Simulation summary

MEAM (force field) predicts that the (100) surface plane of tetragonal Mn2Fe5Co (I4mm, tetragonal) (9.8 Å film) has a surface energy of 2.1 J m⁻².
HSE06 gives the (010) surface plane of monoclinic In2Ga2N3As (Cm, monoclinic) (6.8 Å film) (remark: doubtful: it includes the strain energy of another functional's geometry) a surface energy of 0.5 J m⁻².
In experiments on Bi (phase not stated), the mean surface energy is 0.521 J/m² (512 K, in vacuum or argon). PBEsol+D3(BJ) predicts that the (11-20) surface plane of hexagonal Bi (P63/mmc, hexagonal) (10.7 Å film) (remark: doubtful: it includes the strain energy of another functional's geometry) has a surface energy of 0.4 J m⁻².
BEEF-vdW gives the (100) surface plane of tetragonal SrAu2P (I-4m2, tetragonal) (6.5 Å film) a surface energy of 0.7 J m⁻².
MACE-MPA-0 (machine-learned potential) gives the (100) surface plane of orthorhombic SrMg2In6 (Immm, orthorhombic) (8.9 Å film) a surface energy of 0.5 J m⁻².
HSE12s predicts that the (100) surface plane of tetragonal TaWN (P4/nmm, tetragonal) (9.2 Å film) (remark: doubtful: it includes the strain energy of another functional's geometry) has a surface energy of 3.8 J m⁻².
LDA gives the (100) surface plane of monoclinic PdAu3In2 (C2/m, monoclinic) (11.9 Å film) (remark: doubtful: it includes the strain energy of another functional's geometry) a surface energy of 1.5 J m⁻².
PBEsol predicts that the (100) surface plane of orthorhombic Hf2AlSi2 (Immm, orthorhombic) (3.8 Å film) (remark: doubtful: the cells may differ in a second way, such as a distortion that only some of them made, so their differences needn't come from the stated change) has a surface energy of 1.9 J m⁻².